{"formula": "tetragonal La₂PtN₂", "sg": "No. 139", "xc": "DFT (r2SCAN)", "computed VBM–CBM gap [eV]": 0.0}
{"formula": "monoclinic ZnWO₄", "xc": "DD-RSH-CAM", "computed VBM–CBM gap [eV]": 5.4}